Simulation summary

Cu₂Ga₂Te₃S (space group C2), Te vacancy, site 2a at 0 0.73 0, in the growth that favours it most; r2SCAN+rVV10 with HSE06 band edges (remark: further charges may be stable); E_form (E_F at midgap): 2.04 eV
Sr(SCN)2 (space group C2/c), Sr vacancy, in equilibrium with the phases into which the crystal would decompose; r2SCAN with HSE06 band edges (remark: further charges may be stable); E_form (E_F at midgap): 1.34 eV
Mg4ZnO5 (space group C2/m), Zn vacancy, in the growth that favours it most; r2SCAN with HSE06 band edges (remark: further charges may be stable); E_form (E_F at midgap): 0.65 eV
BaZnP2O7 (space group P-1), interstitial H, in the growth that favours it most; r2SCAN with HSE06 band edges; E_form (E_F at midgap): 1.24 eV
Cd(CH₄N₂S)₂(SCN)₂·2H₂O (space group P-1), O vacancy, in equilibrium with the phases into which the crystal would decompose; r2SCAN+rVV10 with HSE06 band edges (remark: further charges may be stable); E_form (E_F at midgap): 1.11 eV
copper scandium hafnium sulfide (CuScHfS₄) (space group Imma), Sc-on-Cu antisite defect, in the growth that favours it most; r2SCAN with HSE06 band edges (remark: further charges may be stable); E_form (E_F at midgap): -0.47 eV
β-beryllium oxide, C-on-O substitution, in the growth that favours it most; r2SCAN with HSE06 band edges; E_form (E_F at midgap): 4.80 eV
alpha-magnesium sulfate, N-on-O substitution, site 8g at 0.23 0.46 0.25, in the growth that favours it most; r2SCAN with HSE06 band edges (remark: further charges may be stable); E_form (E_F at midgap): 2.59 eV